Task: estimate the PBEsol on r²SCAN+rVV10 geometries result for anatase TiO2 with 2 Al for Ti and 2 Sb for Ti in 8 formula units (lowest arrangement found, stress-free, space group C2/m, the ideal anatase cell's axes a ≤ b) (remark: not checked against measurements).
Answer: average Born effective charge of Sb along the a axis 4.36 e, average Born dynamical charge of Sb along b 4.29 e, mean Sb Born charge Z* parallel to the c axis 5.64 e, average Born effective charge of O along the a axis -2.52 e, average Born dynamical charge of O along b -2.54 e and mean O Born charge Z* parallel to the c axis -2.30 e